When TiCl2 [Fd-3m] is calculated with r2SCAN+U+rVV10, the max. AM spin splitting is 0.18 eV, the average altermagnetic spin splitting is 0.028 eV and the energy of the lowest non-altermagnetic order relative to the lowest altermagnetic order is 1.2 meV per magnetic atom.
We ran r2SCAN on WAcLuO6 [P21/m] and found that its mean atomic volume is 15 Å3/atom.
We ran r2SCAN+rVV10 on Al2O2BrCl [Pm] and found that its D_calc is 3.35 g/cm3, its decomposition energy (negative if stable) is 252 meV/atom and its cohesive energy per atom is 4.97 eV per atom.
When TlInS2 [P-6m2] is calculated with r2SCAN+rVV10, the D_calc is 6.76 g/cm3, the decomposition energy (negative if stable) is 159 meV/atom, the cohesive energy per atom is 3.34 eV per atom and the DOS at E_F is 0.02 per eV per atom.
We ran r2SCAN+rVV10 on AgCoCl3 [C2221] and found that its net magnetization is 0.0 μ_B/atom.
When Na2AcCmPo4 [I-4m2] is calculated with r2SCANh, the electronic band gap (r2SCANh hybrid meta-GGA) is 2.15 eV and the ΔE_g (smallest vertical gap minus band gap, r²SCANh) is 0.00 eV.
We ran PBE on SnSi3Te6 [R-3m] and found that its calculated energy band gap is 1.0 eV.
When Ti3Ta2Al15 [Fmmm] is calculated with PBE, the D_calc is 4.74 g/cm3, the decomposition energy (negative if stable) is -4 meV/atom, the cohesive energy per atom is 4.55 eV per atom and the DOS at E_F is 0.33 per eV per atom.
When SnBaNa2S4 [Fddd] is calculated with PBE, the formation energy per atom is -1.2 eV per atom.
We ran r2SCAN+rVV10 on PbLa2Se4 [I-42d] and found that its mean atomic volume is 27 Å3/atom.
When NaTcO5As [Pnma] is calculated with r2SCAN, the D_calc is 4.52 g/cm3, the decomposition energy (negative if stable) is 51 meV/atom and the cohesive energy per atom is 4.67 eV per atom.
We ran HSE06 on BeK2Ge3 [Imm2] and found that its calculated energy band gap is 0.4 eV.